ordered Al0.5Ga0.5N in No. 156 (ordered P3m1 structure with 50% unlike-atom pairs) was studied in DFT (r2SCAN), where its energy per atom referenced to the P3m1-ordered phase with 25% unlike pairs equals 0.634 meV per atom.